Simulation summary

## copper (Cu) (space group Fm-3m), uniaxial tension along [111] superimposed on a constant hydrostatic pressure of 4 GPa, other stress components relaxed, stress and strain relative to the hydrostatic state
r²SCAN results
remark: past the first instability in r2SCAN
distance between the Cu-Cu neighbours that the load stretches most (at 22.5% tensile strain): 2.873 Å
distance between the Cu-Cu neighbours that the load stretches most (at 25% tensile strain): 2.917 Å
distance between the Cu-Cu neighbours that the load stretches most (at 27.5% tensile strain): 2.961 Å
distance between the Cu-Cu neighbours that the load stretches most (at 30% tensile strain): 3.005 Å